At the PBE level, ordered Hf0.25Zr0.5Ti0.25 (P-6m2, hexagonal) shows a cell volume per atom of 21.8 Å3/atom.

According to r2SCAN, Y2CuSi3 (P6/mmm) has a cell volume per atom of 18.7 Å3/atom.

According to r2SCAN+rVV10, NaGeBr3 (Cc, monoclinic) has a cell volume per atom of 30.1 Å3/atom.

According to r2SCAN, LiTiPdIn (F-43m, cubic) has a cell volume per atom of 15.9 Å3/atom.